First-principles data

1. gas-phase oxidative addition Mo(EtCp)2 + SiH4 → MoH(EtCp)2(SiH3): ωB97X-D3(BJ) Hirshfeld charge q_Mo in reactant 1 0.36 e, second reactant's reacting Si–H bond length 1.48 angstrom, BO_Mayer(Si–H) of the reacting bond in reactant 2 0.96, Hirshfeld charge of the silicon atom in the second reactant 0.29 e